Computed values

Ti4Cr3Mn5 (No. 38) | DFT-r2SCAN | ΔE_f -0.06 eV per atom
Sr2Zn2O2TeS (No. 156) | DFT-r2SCAN | electron effective mass m_n* (density of states) 0.32 mₑ | 300 K effective density of conduction-band states N_C 4.5e+18 cm^-3 | energy separation between the two lowest conduction bands 1.72 eV | hole effective mass 0.64 mₑ | m_dh* 2.1 mₑ | effective density of states at the valence band edge at room temperature 7.4e+19 cm^-3
YNi4ZnAl2 (No. 166) | DFT-r2SCAN | electric field gradient (EFG) V_zz at aluminum nuclei 2.10 ×10²¹ V/m² | electric field gradient asymmetry η at the aluminum nucleus 0.00 | size of the Al NMR quadrupolar coupling C_Q 7.44 MHz | Al NQR frequency ν_NQR (highest line) 2.23 MHz
Lu(OH)3 (R-3) | r2SCAN shifted to the HSE06 gap | E_onset (direct absorption, α = 1/μm) 6.71 eV | calculated absorption onset energy minus bandgap 0.12 eV | E_onset (direct absorption, α = 10/μm) 8.39 eV | direct contribution to the absorption coefficient at 589 nm 0.00 per μm | η_max of an ideal 0.5 μm thick solar cell (direct transitions only) 0.0 %
Ca5Ge2Si (No. 140) | DFT-r2SCAN | solar absorptance at zero transmittance 57 % | daylight transmittance of a 10 nm film 22 % | energy width ΔE of the hyperbolic window 0.00 eV | ⟨ε_2^inter⟩ (800–2500 nm) 5.9
Cd2UTcO8 (Cmmm) | DFT-r2SCAN | calculated minimum direct band gap 0.84 eV | calculated E_g (with SOC) 0.71 eV
Ca3(SeO3)2Cl2 (No. 5) | r2SCAN shifted to the HSE06 gap | E_onset (direct absorption, α = 1/μm) 5.59 eV | calculated absorption onset energy minus bandgap 0.06 eV | E_onset (direct absorption, α = 10/μm) 6.40 eV | direct contribution to the absorption coefficient at 589 nm 0.00 per μm | η_max of an ideal 0.5 μm thick solar cell (direct transitions only) 0.0 %
BaLaCuSeS2 (No. 63) | r2SCAN+rVV10 | E_hull 27 meV per atom | cohesive energy 5.18 eV per atom | calculated density 5.10 g/cm^3
Y7Ru2Te2 (No. 44) | DFT-r2SCAN | unscreened plasma frequency 1.51 eV | square root of the mean-square Fermi velocity 2.15 ×10⁵ m/s | product of electrical resistivity ρ and carrier mean free path λ 51.4 ×10⁻¹⁶ Ω m² | min. plasma freq. 1.08 eV | ħω_p (max) 1.79 eV | product of bulk resistivity and mean free path (ρ_0λ) along the optimal axis 40.5 ×10⁻¹⁶ Ω m²
LaGaO3 (No. 221) | DFT-r2SCAN | bulk-to-shear modulus ratio 1.73 | speed of longitudinal sound waves 6.97 km/s | v_t 3.98 km/s | average acoustic velocity 4.42 km/s | Debye temperature (Θ_D) 581 K | minimum lattice thermal conductivity 1.6 W m-1 K-1
Cu3(PO4)2 (No. 2) | DFT-r2SCAN | m_e* 27.00 mₑ
Cs2LiBiBr6 (No. 225) | DFT-HSE06 | calculated minimum direct band gap 4.12 eV | calculated E_g (with SOC) 2.74 eV | calculated minimum vertical band gap in the presence of SOC 3.14 eV